Calculated properties

| formula | method | interface energy per unit area [J/m2] |
|---|---|---|
| Cr on top of InAlAs$_2$ (110) | r2SCAN | 1.49 |
| W$_5$Si$_3$ on top of O-terminated diamond (110) | r2SCAN | -2.55 |
| Ti$_2$Ga on top of AlGaAs$_2$ (110) | r2SCAN | 0.59 |
| NbC on SiGe(110) | r2SCAN | 0.71 |
| PtCoO$_2$ on top of AlGaN$_2$ (0001) | r2SCAN | -2.10 |
| PdCoO$_2$ on top of diamond (111) | r2SCAN | 2.71 |
| Hf$_2$Au on top of Si (100) | r2SCAN | 0.51 |
| Ti$_5$Ge$_3$ on top of AlGaSb$_2$ (001) | r2SCAN | 0.95 |
| YCu$_2$ on top of Ge (110) | r2SCAN | -0.72 |
| Mo$_8$P$_5$ on top of Ge (110) | r2SCAN | 1.17 |
| Li on top of AlN (10$\bar{1}$0) | r2SCAN | 1.44 |
| TiCu on top of 3C-SiC (100) | r2SCAN | 0.45 |